At the PBEsol ΔSCF on r2SCAN+rVV10 geometries level, a C atom (in CH5AlN; bonded to 3 H and Al) of the adsorbed product of the step O-AlMe2* + NH3 → O-AlMe(NH2)* + CH4 (earlier: AlMe3 monomer binds at O-H and loses Me as CH4) on α-cristobalite SiO2(101) with 4.9 Q³ silanols/nm² (surface coverage 0.61 nm⁻²) (remark: its lab check passed, but had no case like this; the product may have lower forms) shows a C 1s BE (vs. E_vac of the adsorbate-free surface, one-point calibration to experiment) of 289.13 eV.

At the r²SCAN level, O-site vacancy in a low-density amorphous InGaZnO4 model (4.75 g/cm³) (average of O sites with first-shell composition In1Zn2) (remark: a learned potential made the glass; not checked against measurements) shows a site energy relative to the O-site mean in charge state +2 of -0.25 eV.